First-principles data

monoclinic Pt₄SSe₄Te₃ (Pm), ultrathin sheet, 1 monolayer by HSE06+D3(BJ) (remark: doubtful: it includes the strain energy of another functional's geometry) -> heat of formation -0.31 eV per atom
monoclinic TaW₃S₄Se₄ (Pm), niobium on the tungsten site (site 3 of 3), 1/6 substitution by PET-OMAD-S (machine-learned potential) (remark: doubtful: it includes the strain energy of another functional's geometry) -> substitution energy -1.01 eV
HfPd2Cu (P4/mmm), (110) surface, 4.7 Å film by DFT-HSE06 (remark: doubtful) -> DOS within ~0.2 eV of EF 0.383 states/eV per atom
Zr4InGeN2 (P-6m2), (11-20) surface, 8.1 Å film by WC (remark: doubtful: it includes the strain energy of another functional's geometry) -> specific surface energy 1.91 J m-2
monoclinic HfZr₄Se₁₀ (C2/m), ultrathin sheet, 1 monolayer by HSE06+D3 -> EA 4.96 eV
rhombohedral Sc₂BiS (R3̄m), (112̄0) surface plane, 3.8 Å thick film by DFT-r2SCAN -> ⟨dNN⟩ 2.570 Å, separation of the film's two opposite outermost atomic planes 3.246 Å, shortest interatomic contact 2.467 Å
tetragonal ZrNi₂Si₂ (P4/nmm), hafnium on the zirconium site, 1/8 substitution by DFT-HSE06 -> DOS within ~0.4 eV of EF 0.311 states/eV per atom
tetragonal VCo₃Ni₄ (I4/mmm), (100) surface plane, 3.4 Å thick film by PBEsol+SOC (remark: doubtful) -> DOS within ~0.2 eV of EF 1.552 states/eV per atom, maximum local spin moment 1.857 μ_B, magnitude of the largest atomic orbital magnetic moment 0.098 μ_B